Calculated properties

According to HSE06 hybrid DFT, chromium incorporated on the aluminum sublattice (CrAl) in CuAu-ordered Ga₀.₅Al₀.₅As (ordered alloy) has a distance from the Cr atom to its nearest neighbour, As (charge +1) of 2.44 Å, a displacement of the Cr atom from the lattice site (charge +1) of 0.04 Å, a distance from the Cr atom to its nearest neighbour, As (charge 0) of 2.46 Å, a displacement of the Cr atom from the lattice site (charge 0) of 0.09 Å, a distance from the Cr atom to its nearest neighbour, As (charge -1) of 2.48 Å and a displacement of the Cr atom from the lattice site (charge -1) of 0.02 Å.